Computed values

r²SCAN predicts that benitoite-type TlGe3TaO9 has a hole Fröhlich parameter α_h of 8.71 and an average energy of the polar longitudinal-optic modes of 45 meV.